First-principles data

We ran r2SCAN on Al3 B1 S6 (Pc, no. 7) and found that its volume is 20.2 Å³/atom.